Mo<sub>2</sub>GaC MAX phase (P6<sub>3</sub>/mmc) by r2SCAN meta-GGA => magnetization M 0.00 μB/atom
Sc<sub>6</sub>SbSe<sub>5</sub> (C2/m) by r2SCAN meta-GGA => modulus of rigidity 44 GPa, modulus of elasticity 112 GPa
ScCrTeO6 (P321) by HSE06 hybrid DFT => calculated min. direct gap 4.53 eV, theoretical density 5.34 g/cm^3, E<sub>compound</sub> − E<sub>competing</sub> phases 7 meV/atom
Lu<sub>2</sub>Co<sub>2</sub>Cl (P6<sub>3</sub>/mmc) by DFT (PBEsol) => E<sub>form</sub> -0.77 eV atom⁻¹
La<sub>4</sub>TaN<sub>5</sub> (I4) by r2SCAN meta-GGA => E<sub>form</sub> -1.50 eV atom⁻¹
scheelite-type potassium tetraoxoruthenate(VII) by r2SCAN meta-GGA => calculated band gap E<sub>g</sub> 0.21 eV
Fe<sub>2</sub>VSi (Fm-3m) by PBEsol+DMFT at 600 K with a fixed double counting => DMFT magnetic-ion character of the band-edge states (lesser of the two edge values, 0 if there is no gap or a broad band defines it) 0.00 %
wurtzite lanthanum mononitride by r2SCAN+rVV10 => theoretical density 5.87 g/cm^3, E<sub>compound</sub> − E<sub>competing</sub> phases 56 meV/atom, cohesive energy of the solid 6.05 eV atom⁻¹ [experimental value: LaN (Fm-3m): density 6.9 g/cm³ (X-ray density), cohesive energy 1205 kJ/mol, or 6.244 eV per atom (heats of formation)]